Simulation summary

With r2SCAN molecular dynamics, we obtain for the recoil ejection of O from the surface of chlorinated monoclinic HfO2(-111) bearing 2.3 terminal Cl/nm² and 6.9 μ-Cl/nm² (50° off-normal (outward) kick at a random open azimuth on the O atom 2.20 Å under the highest atom, 3-fold O-Hf bonded to the surface, 1.31 nm² surface cell at 0 K) (remark: not checked against measurements; may be off, as the trajectory didn't conserve energy well) an estimated residual outward kinetic energy of O after escape, for a recoil energy of 14.02 eV of 0.21 eV.